Bi2Th3O7Se2 in P4/nmm / r2SCAN+rVV10 / formation energy per atom -2.99 eV atom⁻¹
La$_{3}$MnN$_{4}$H in I4/mcm / DFT-r2SCAN / formation energy per atom -1.21 eV atom⁻¹
LiYO$_{2}$ in P2$_{1}$/c / DFT-PBEsol / formation energy per atom -2.99 eV atom⁻¹
tetragonal Cs2PdI2Cl4 in I4/mmm, #139 / HSEsol / formation energy per atom -1.24 eV atom⁻¹